First-principles data

Calculations on the Au–Al complex (Au$_{\mathrm{Si}}$–Al$_{\mathrm{Si}}$) in diamond cubic Si (charge -1, spin 1/2, about Cs symmetry, nucleus: Si with 4 Si at 2.32 to 2.36 Å, 4.7 Å from the atom with the most spin, mean of 2 alike) with PBEsol on HSE06 geometries (remark: the isotropic part lacks core polarization) yield an isotropic ²⁹Si hyperfine coupling a of -11.9 MHz and an axial ²⁹Si hyperfine coupling b (A∥ = a + 2b) of -2.40 MHz.